Computed values

HSE06 hybrid DFT gives MgCu2HfTe4 in I-42m, no. 121 (-1% biaxial strain in the (001) plane) a calculated band gap of 1.77 eV.
r2SCAN meta-GGA predicts that AlGeO3 in P-31m, no. 162 has a hole mass (harmonic mean over directions) of 0.688 m_e.